Task: estimate the LAK on r²SCAN geometries result for a Zn atom (bonded to 4 O; 3.10 Å from the defect) at interstitial H (charge -1; as a hydroxyl; nearest metals Zn at 2.2 Å, Zn at 2.4 Å, In at 2.8 Å, Ga at 2.9 Å and Zn at 3.1 Å) in a-InGaZnO4 (remark: such values missed their lab check; a learned potential made the glass; metals trap two of the electrons, and in HSE06 such forms are almost never as stable as charge +1; includes a lasting rearrangement of the glass).
Answer: quadrupole coupling C_Q of ⁶⁷Zn 21.1 MHz